Within HSE06, As on Si's site next to Cl on C's site in 4H-SiC (space group P63mc) (4H polytype, charge +1, spin 1/2, on the hexagonal site of C and the hexagonal site of Si, about Cs symmetry, nucleus: Si with 3 C at 1.83 Å and 1 Cl at 2.45 Å, with the most spin) is found to have a Voronoi atomic spin population ρ of 0.302 electrons, a s-orbital spin population in the atom's PAW sphere of 0.013 electrons, an atomic p spin population ρ_p (PAW sphere) of 0.127 electrons and an atomic d spin population ρ_d (PAW sphere) of 0.013 electrons.